Computed values

At the DFT (PBEsol) level, the band of the torsion of OH bonded to Hf (one mode per cell) at the reacting site before the step Hf-O-H* + SiCl4 → Hf-O-SiCl3* + HCl (earlier: HfCl4 binds at O-H and loses Cl as HCl, then H2O replaces the grafted group's Cl with OH, releasing HCl (three times)) on α-cristobalite SiO2(101) slab bearing 4.9 single silanols (≡Si-OH) per square nanometer of surface (cell area 1.6 nm²) (remark: not checked against measurements; less sure, as it couples to atoms that were held; rough, from few k-points) shows an infrared intensity per cell, sum of the two in-plane polarizations of 9.2 km/mol. According to rev-vdW-DF2, the band of the rock of CH3 bonded to C (mixed with the C-C stretch of CH3 bonded to C; the higher in wavenumber of 2 such; one mode per cell) at the reacting site after the step Si-H* + Hf(NEtMe)4 → Si-NEtMe* + HfH(NEtMe)3 on Si(100)-(2×1), with one H on each dimer atom (1.2 nm² cell) (remark: not checked against measurements; the product may have lower forms) has an IR band intensity per simulation cell (electric field along the surface normal) of 0.1 km/mol.